DFT results

- SnHf2GeO8 (I-4m2, No. 119): DFT (r2SCAN) conduction-band effective mass 0.45 mₑ
- Zn3Mg2S3O2 (P1, No. 1): r2SCAN+D3(BJ)-ATM conduction-band effective mass 0.24 mₑ
- Ga5Sb2AsSe3 (Pmm2, No. 25): DFT (PBEsol) (remark: doubtful: the gap is so narrow that the bands may be inverted) conduction-band effective mass 0.18 mₑ
- Ga3Ir3Ti2HfCa3 (Imm2, No. 44): AM05 (remark: doubtful) conduction-band effective mass 1.00 mₑ
- Mg2Ga2S5 (P-3m1), sheet, 2 layers: HISS conduction-band effective mass 0.20 mₑ
- CuAcTeO6 (P312, No. 149): DFT (PBEsol) conduction-band effective mass 1.25 mₑ
- TlLi2ICl2 (I-42m, No. 121): DFT (r2SCAN) conduction-band effective mass 0.54 mₑ
- AlSc2Cu3SiSe8 (P-4, No. 81): DFT (PBEsol) conduction-band effective mass 0.54 mₑ
- Be2Si2AsP3 (C2): DFT-LDA conduction-band effective mass 0.32 mₑ
- SnAu2BaSe4 (I222, No. 23): mBJ conduction-band effective mass 0.58 mₑ
- Bi2Sb4Se3Te6 (Cm, No. 8), nanosheet, 1-layer: r2SCAN+D3(BJ) conduction-band effective mass 0.11 mₑ
- CsSbF4 (C2): r2SCAN+D3(BJ)-ATM conduction-band effective mass 1.27 mₑ
- ordered Al2Se1.5S1.5 (Cm, No. 8): r2SCAN+D3(BJ) conduction-band effective mass 0.54 mₑ
- Al2SeSTe (Cc, No. 9): DFT (r2SCAN) (remark: doubtful) conduction-band effective mass 0.45 mₑ
- LuYCsBr7 (Amm2, No. 38): LAK conduction-band effective mass 0.94 mₑ
- Bi2S2Se (R-3m, No. 166): r2SCAN+D3(BJ) conduction-band effective mass 0.20 mₑ
- LuCl2Br (C2/m, No. 12): optB88-vdW conduction-band effective mass 0.86 mₑ
- Al2AgCuS2Te2 (P1, No. 1): rSCAN conduction-band effective mass 0.18 mₑ
- cadmium metastannate (CdSnO3) (R3c, No. 161): r2SCAN+D3(BJ)-ATM conduction-band effective mass 0.19 mₑ
- NiMg2Br6 (C2/m, No. 12): r2SCAN+rVV10 (remark: doubtful) conduction-band effective mass 1.84 mₑ
- aluminum niobate (AlNbO4) (C2/c, No. 15): vdW-DF-cx (remark: doubtful) conduction-band effective mass 3.85 mₑ
- Ag2BeI4 (I-42m, No. 121): SCAN+rVV10 conduction-band effective mass 0.26 mₑ
- Zn4Sb3PI4 (Cm, No. 8): PBEsol+D3 conduction-band effective mass 0.16 mₑ
- SrCa5Ga4P8 (C2): r2SCAN+D3(BJ) conduction-band effective mass 0.40 mₑ